We ran r2SCAN+rVV10 on the etch step (*N)ZrF3 + H2O(g) → *NH + ZrF3(OH)(g) (H2O breaking the last Zr-N back bond; once the site has reacted with 2 HF; Zr in place of the reacting Si atom; the site also has a dative bond to *NH2) on β-Si3N4(0001) with 6.0 × 10¹⁴ NH2/cm² and 6.0 × 10¹⁴ NH/cm² (1.50 nm² surface cell) and found that its bond length d_N–H in the product for the bond formed in the reaction is 1.01 Å. We ran r2SCAN+rVV10 on the reaction SiMe3(NMe2) → SiC5H15N(H)* (in which the surface's O-H bond parts, with what it took from the surface in brackets; SiMe3(NMe2) = (dimethylamino)trimethylsilane) on GaN(0001) with three OH and one H2O per four surface Ga atoms (1.05 nm² supercell) (remark: the polar slab has an unscreened field; the slab has a lower form) and found that its r(N–H) for the bond formed, product structure is 1.08 Å. We ran r2SCAN+rVV10 on the etch step *NH + HCl(g) → Cl (held as an anion, near the surface but with no covalent bond to it) + *NH-H (HCl splitting its H-Cl bond) on TiN(111), with a full layer of NH in the places of the next N (0.93 nm² surface cell) and found that its bond distance of the new N–H bond in the final state is 1.06 Å.